Computed values

With r2SCAN meta-GGA, we obtain for TiTcO4 (P2_1/c) a formation energy of -2.5 eV per atom.

With r2SCAN+rVV10, we obtain for ScSbN (I4/mmm) a formation energy of -1.2 eV per atom.

Calculations on MgIrAs2Se6 (Pca2_1) with r2SCAN+rVV10 yield a formation energy of -0.4 eV per atom.

Calculations on LaVF7 (P-1) with r2SCAN+U+rVV10 yield a formation energy of -3.7 eV per atom.